Simulation summary

- TiW₂CN₂ (P6̄m2): GGA-PBEsol density of states within about 0.2 eV of the Fermi level 0.247 states/eV per atom, shear modulus (Hill average) 269.0 GPa, Young's modulus (Hill average) 647.9 GPa, elastic constant C11 712.2 GPa, elastic constant C12 204.2 GPa, elastic constant C13 147.5 GPa
- cadmium monoxide, (001)-cut slab, thickness ~7 Å, Cu replacing the outermost Cd atoms: revPBE (remark: doubtful: a missing or small moment may come from starting with too little spin, or none) net magnetic moment 0.00 μB per atom
- zinc silicon nitride (P3m1): GGA-PBE lattice constant a 3.070 Å, lattice constant c 5.266 Å, density 4.692 g/cm³, mean distance to the nearest neighbour 1.791 Å, mean distance from Zn to its 4 nearest neighbours 1.997 Å
- disodium sulfide (Fm3̄m), (110) face, 20.3 Å slab: LDA electron affinity 2.60 eV
- InGaSe₃ (indium gallium selenide) (R3m), nanosheet, 1-layer: LDA (remark: doubtful) ionization potential 6.31 eV
- TaWS₂Se₂ (P3m1), arsenic-on-sulfur substitution (next to 3 W), -2.4% equibiaxial strain parallel to (0001), As doping level 25%: PBE+D3(BJ) lattice constant a 3.211 Å, lattice constant c 12.49 Å, mean distance from the doped site to its 3 nearest neighbours 2.609 Å, change in volume per atom 0.423 %
- ordered Zr₀.₅Ti₀.₅Si (Pmn2₁), (100) face, 5.6 Å slab: GGA-PBEsol mean distance to the nearest neighbour 2.488 Å, distance between the film's outermost nuclei 3.892 Å, shortest distance between two atoms 2.388 Å
- AgIn intermetallic (P3m1): PET-MAD-S 1.6 (machine-learned potential) formation energy 0.05 eV per atom
- AgCu₂ intermetallic (P3̄m1), (112̄0) face, 4.0 Å slab: r²SCAN surface energy 1.33 J/m²
- MgZnAl4Se8 (F-43m): SevenNet-l3i5 (machine-learned potential) volume 22.3 Å³ per atom
- B2 CoAl (Pm-3m), (110) surface, 18.1 Å film: GGA-PBE mean distance to the nearest neighbour 2.445 Å, distance between the film's outermost nuclei 16.36 Å, shortest distance between two atoms 2.394 Å
- Fe₃Co₁₀Ni intermetallic (P3m1): MACE-MPA-0 (machine-learned potential) bulk modulus 159 GPa